Simulation summary

Formula  Space group  Case  Functional  Remark  Result
interstitial H in amorphous Sn-Zn-O with an Sn/Zn atomic ratio of 1/2  -  realization no. 5 of the 154-atom cell  HISS  a learned potential made the glass; not checked against measurements  transition level below conduction band (+1/-1, between each charge's most stable site, counting only the hydride at -1) -0.42 eV; transition level below conduction band (+1/-1, between each charge's most stable site) 0.24 eV
α-quartz germanium dioxide  -  aluminum–nitrogen defect pair (Al$_{\mathrm{Ge}}$–N$_{\mathrm{O}}$), charge +1, C1 symmetry, local vibrational mode: the 5th highest of 5 found about its light atoms, in a phonon gap  r2SCAN  its lab check passed, but had no case like this  isotope shift of the harmonic wavenumber (¹⁵N in place of ¹⁴N at the defect's N) -3.2 cm-1
gallium phosphide  -  magnesium–hydrogen defect pair (Mg$_{\mathrm{Ga}}$–H$_{\mathrm{i}}$), charge 0, Cs symmetry, local vibrational mode: the 5th highest of 6, a bend or wag of H across its bond to P  r2SCAN  the cell may be too small; may lie within the host's longitudinal optical band  share of the mode's kinetic energy (on the defect's H) 0.41; share of the mode's kinetic energy (on a P 1.41 Å from the defect's H) 0.21; share of the mode's kinetic energy (on a P 2.39 Å from the defect's Mg, the higher in share of 2 such) 0.04; share of the mode's kinetic energy (on a P 2.39 Å from the defect's Mg, the lower in share of 2 such) 0.04; angle of the motion from a ⟨110⟩ direction (for the defect's H) 0 degrees
reaction MoHCp(CO)3* → MoH(CO)3* + (Cp)* on Mo(110) precovered with 1.7 (Cp) per nm²  -  lateral cell area: 1.75 nm²  optB88-vdW//rev-vdW-DF2  the same calculation in rev-vdW-DF2 missed its lab check on clean surfaces' barriers; only an estimate, as no saddle converged; the clean surface's value is doubtful  energy of the transition state less that on the clean surface, both relative to the gas 0.20 eV
In_P near the interface of pseudomorphic In$_{0.5}$Ga$_{0.5}$As on InP(001)  -  8.1 Å into the InP from interface 1, site bonded to 4 In  HISS  one site in one model; not converged with the cell's size; the same calculation in HSE06 missed its lab check  effective correlation energy U (charge +1) 0.48 eV
(CH3)2NNH2(a) → CH3N(CH2)NH2(a) + H(a) on the Rh(111) surface with a preadsorbed chlorine density of 6.0 atoms/nm²  -  supercell area of 1.01 nm²  harmonic transition-state theory on rev-vdW-DF2  this method missed its lab check on clean surfaces' barriers; may be too fast, as any rise to the separated fragments isn't counted  log10 of the forward rate constant in s⁻¹ (200 °C) 7.2; log10 of the forward rate constant in s⁻¹ (300 °C) 8.2; log10 of the forward rate constant in s⁻¹ (400 °C) 8.9
HfZrO4  Pc  Ga on Hf's site next to Sc on Hf's site, polar orthorhombic phase, Hf and Zr in alternate (001) planes, charge -1, spin 1/2, about C1 symmetry, nucleus: O with 1 Sc at 2.05 Å, 1 Zr at 2.11 Å and 1 Hf at 2.17 Å, 2.69 Å from the atom with the most spin  PBEsol on HSE06 geometries  this charge is never the stable one  isotropic ¹⁷O hyperfine coupling a -9.38 MHz; axial ¹⁷O hyperfine coupling b (A∥ = a + 2b) -17.0 MHz; quadrupole coupling eQVzz/h of ¹⁷O 1.59 MHz; net spin on the atom (in its Voronoi cell) 0.110 electrons
cubic indium oxide  -  molybdenum–hydrogen defect pair (Mo$_{\mathrm{In}}$–H$_{\mathrm{i}}$), In sublattice position coordinated by 6 O atoms, mean separation 2.19 Å, total spin magnetization 1 μB (charge state +3), 2 μB (charge state +2)  DD-r2SCAN  a lower electronic state was found; the pair isn't bound at some charges; from an extrapolated curve; such barriers missed their lab check, and real ones can be far lower  classical capture barrier from the configuration-coordinate curves (electron capture at charge +3) 0.00 eV
Ru$_2$Al$_3$  I4/mmm, no. 139  palladium incorporated on the ruthenium sublattice  RPBE on r2SCAN geometries  not checked against measurements  solution energy (against bulk Pd and bulk Ru) -0.34 eV
Co(iPr-amd)2 adsorbed on Si-terminated CoSi2(111) precovered with 6.1 Co per nm²  -  1.49 nm² cell, iPr-amd: N,N'-diisopropylacetamidinate  rev-vdW-DF2  the program warned about an electronic state  longest Co-N bond length within the adsorbate 2.21 Å
beta-gallium oxide  C2/m, no. 12  beryllium–silicon defect pair (Be$_{\mathrm{Ga}}$–Si$_{\mathrm{Ga}}$), most stable geometry for each charge state  DD-r2SCAN  its two charges lie on unlike sites or axes; not checked against measurements  transition level above valence band (+1/0) 1.62 eV; pressure coefficient of the transition level's height above the valence band (+1/0) -11 meV/GPa; pressure coefficient of the transition level's depth below the conduction band (+1/0) 56 meV/GPa
hydroxylated HfO$_2$($\bar{1}$11) (monoclinic) with 2.3 terminal OH, 2.3 bridging OH and 2.3 H$_2$O per square nanometre  -  reaction O-H* + AlMe3 → O-AlMe2* + CH4 (first ligand exchange), lateral cell area of 1.31 nm²  HSE06-D3(BJ)//r2SCAN+rVV10  r2SCAN+rVV10 missed its lab check on barriers  transition-state energy (relative to the separated reactants) -1.16 eV; reverse barrier (from the adsorbed products) 2.24 eV
Si(100)-(2×1):F with F–Si–Si–F dimers  -  N atom (in C8H24N4Zr; bonded to 2 C and Zr, and to Si of the surface; one of 2 alike) of reacted Zr(NMe2)4 (split into C4H12F2N2Zr (with F2 from the slab, with no bond to the surface) and 2 × C2H6N (on Si)), θ = 0.85 nm⁻²  HSE06 ΔSCF on r2SCAN+rVV10 geometries  its lab check passed, but had no case like this; other products may be lower  core-level N 1s binding energy (from the vacuum level of the adsorbate-free surface, calibrated to one measured line) 404.54 eV
Cr adatom at a close-packed Au(100) step  -  -  r2SCAN+rVV10  -  energy at the step's foot relative to the terrace -0.302 eV
reaction Al(C2H5)* + H* → Al* + C2H6* on Al/Cu-terminated η2-CuAl(001) (axes b < c < a)  -  -  harmonic transition-state theory on rev-vdW-DF2  this method missed its lab check on barriers; a lower minimum lies just before the saddle  log10 of the forward rate constant in s⁻¹ (200 °C, per site at unit coverages) -0.5; log10 of the forward rate constant in s⁻¹ (300 °C, per site at unit coverages) 1.8; log10 of the forward rate constant in s⁻¹ (400 °C, per site at unit coverages) 3.4
interstitial H near the interface of SiO2 on the polar faces of GaN  -  1.5 Å into the amorphous SiO2 from interface 1, the Ga face, (0001), of GaN against SiO2, bonded to 1 O at charge +1, bonded to 1 Ga at charge -1  HSE06  one site in one model  net spin moment (charge state -1) 0.00 μB; length of the H atom's shortest bond, to Ga (charge state -1) 1.542 Å; intrinsic atomic orbital (IAO) charge of the H atom (charge state -1) -0.12 e